Crystal; System; Theory; Remark; Result
β-Si3N4(0001) (θ_F = 6.0 nm⁻², θ_NH = 6.0 nm⁻²); ligand transfer F* + HCl → Cl* + HF, which hands Cl to a top Si atom (originally bonded to 3 N and 1 F), 1.50 nm² cell; HSE06-D3(BJ)//r2SCAN+rVV10; r2SCAN+rVV10 missed its lab check on barriers; "energy barrier from the adsorbed state 2.18 eV; transition state energy with respect to the separated reactants 1.90 eV; reverse barrier from the adsorbed products 1.63 eV; overall barrier height with desorption, max(E_j − E_i) for state j after state i 2.18 eV"
uncovered W(110) surface; reaction SiH4 → SiH3* + H* (dissociative adsorption), 1.13 nm² cell; RPBE//r2SCAN+rVV10; r2SCAN+rVV10 missed its lab check on barriers; "energy barrier measured from the adsorbed state 0.03 eV; E_TS relative to separated reactants -2.03 eV; E_a,rev 0.35 eV"